DFT results

## NiAlTeO$_6$ in P4$_2$nm
r²SCAN+U shifted to the HSE06 gap results
ordinary refractive index at 589 nm: 2.41
refractive index along the c axis at 589 nm: 2.78

## C$_4$H$_8$N$_2$O$_4$ in Pbca
r²SCAN+rVV10 shifted to the HSE06 gap results
n$_a$(589 nm): 1.56
refractive index along the b axis at 589 nm: 1.59
refractive index along the c axis at 589 nm: 1.75

## ordered Mg$_{0.5}$Hg$_{0.5}$Br in R$\bar{3}$m
r²SCAN+rVV10 shifted to the HSE06 gap results
ordinary refractive index at 589 nm: 2.28
refractive index along the c axis at 589 nm: 1.96

## ErTaO4 in P2/c
r²SCAN shifted to the HSE06 gap results
refractive index (589 nm, 15° from c): 2.02
refractive index along the b axis at 589 nm: 2.05
refractive index n at 21° from [100] (λ = 589 nm): 2.14

## Rb$_2$MnBr$_3$Cl in Ama2
r²SCAN+U+rVV10 shifted to the HSE06 gap results
n$_a$(589 nm): 1.71
refractive index along the b axis at 589 nm: 1.69
refractive index along the c axis at 589 nm: 1.70

## LiSn(NH$_2$)$_3$ in P2$_1$/c
r²SCAN+rVV10 shifted to the HSE06 gap results
refractive index along the b axis at 589 nm: 1.89
refractive index n at 19° from [100] (λ = 589 nm): 1.91
refractive index (589 nm, 64° from c): 1.93

## Mg$_2$PdO$_4$ in Imma
r²SCAN shifted to the HSE06 gap results
n$_a$(589 nm): 2.21
refractive index along the b axis at 589 nm: 2.39
refractive index along the c axis at 589 nm: 2.38

## HoUSe$_4$ in C2/m
r²SCAN+rVV10 shifted to the HSE06 gap results
refractive index n at 4° from [100] (λ = 589 nm): 2.96
refractive index along the b axis at 589 nm: 3.46
principal refractive index at 589 nm (axis nearly normal to the ab plane): 3.71

## BaAlPbH in P3m1
r²SCAN shifted to the HSE06 gap + spin-orbit coupling results
ordinary refractive index at 589 nm: 4.55
refractive index along the c axis at 589 nm: 4.05

## Y$_3$O$_3$Se in R$\bar{3}$
r²SCAN shifted to the HSE06 gap results
ordinary refractive index at 589 nm: 2.89
refractive index along the c axis at 589 nm: 2.83

## alpha-VO(TeO3) in P21/c
r²SCAN+U shifted to the HSE06 gap results
refractive index n at 31° from [100] (λ = 589 nm): 2.28
refractive index along the b axis at 589 nm: 2.32
refractive index (589 nm, 15° from c): 2.42

## AcMgIO$_6$ in P312
r²SCAN shifted to the HSE06 gap results
ordinary refractive index at 589 nm: 1.83
refractive index along the c axis at 589 nm: 1.84

## CaMn$_2$PN in Cmcm
r²SCAN shifted to the HSE06 gap results
n$_a$(589 nm): 4.83
refractive index along the b axis at 589 nm: 4.61
refractive index along the c axis at 589 nm: 4.38

## C$_6$H$_{16}$In$_2$N$_2$Se$_5$ in C2/c
r²SCAN+rVV10 shifted to the HSE06 gap results
refractive index along the b axis at 589 nm: 2.07
refractive index n at 6° from [100] (λ = 589 nm): 2.07
principal refractive index at 589 nm (axis nearly normal to the ab plane): 2.23

## C$_7$H$_9$NO$_6$S in P$\bar{1}$
r²SCAN+rVV10 shifted to the HSE06 gap results
589 nm refractive index along an indicatrix axis inclined at 32° to b: 1.53
refractive index n at 34° from [100] (λ = 589 nm): 1.82
refractive index along the c axis at 589 nm: 1.88

## RbNa$_2$Bi in Pmmn
r²SCAN+rVV10 shifted to the HSE06 gap results
n$_a$(589 nm): 3.64
refractive index along the b axis at 589 nm: 3.22
refractive index along the c axis at 589 nm: 3.56